Computed values

HfSn3S4Se4, sheet
functional: DFT (LDA)
remark: doubtful: it includes the strain energy of another functional's geometry
E_mix (reference: HfSSe and SnSSe sheets of the same type): 42.05 meV per atom

I-copper tungsten sulfide in I4̄2m, #121, ultrathin sheet, 4-layer stack
functional: HSE03
ionization potential: 6.30 eV

MoPt2-type VNi₂ (001), 7.5 Å thick film
functional: DFT-PBEsol
average nearest-neighbor distance: 2.464 Å
geometric slab thickness excluding atomic radii: 6.166 Å
shortest nearest-neighbor distance: 2.454 Å

trigonal Cd1 S2 Zn1 in P3m1, #156, neutral interstitial Zn (Znᵢ), 36-atom cell, chemical potentials of the pure elements
functional: PET-OMat-S (machine-learned potential)
defect formation energy: 2.07 eV

HfZr3O8 in Amm2
functional: DFT-r2SCAN
static dielectric constant κ: 63.9

orthorhombic diantimony tritelluride in Pnma, #62, ultrathin sheet, 2-layer stack
functional: PBEsol+D3(BJ)
electron affinity χ: 4.17 eV

rhombohedral Al1 In1 N1 Sb1 (112̄0) in R3m, #160, 7.7 Å thick film
functional: DFT (LDA)
remark: doubtful: the gap is so narrow that the bands may be crossed or inverted
calculated energy band gap: 0.04 eV

monoclinic Cd2 Hg1 Se5 Zn2 in Cm, #8
functional: Stillinger-Weber (force field)
volume per atom: 25.7 Å^3/atom

rhombohedral scandium orthoaluminate (112̄0) in R3c, #161, 10.2 Å thick film
functional: DFT-PBEsol
electron affinity χ: 2.88 eV

monoclinic Ca4 O8 Pb1 Sn1 in P2/m, #10
functional: DFT-PBE
me*: 0.43 m_0

hexagonal Hf1 Zr4 in P6̄m2, #187, neutral Zr-on-Hf antisite defect (Zr_Hf), supercell size: 40 atoms, chemical potential limit: Hf-rich
functional: SevenNet-l3i5 (machine-learned potential)
defect formation energy: -0.04 eV

FeGeSi in Ima2, (010) surface, 8.5 Å film
functional: DFT-PBEsol
work function φ: 4.88 eV